DFT results

- interstitial H in amorphous In-Sn oxide (In:Sn = 1:1), 12 sampled sites that can trap electrons, Fermi level at the conduction band minimum: HISS (remark: a learned potential made the glass; not checked against measurements) share of sites whose stable charge is +1 92 %, share of sites whose stable charge is -1 8 %